Y5Tl2B8 (R-3m, no. 166) by r2SCAN+rVV10 -> formation energy from the elements -0.56 eV/atom
La4AgCu3O4Se4 (P-42m, no. 111) by r2SCAN -> formation energy from the elements -2.21 eV/atom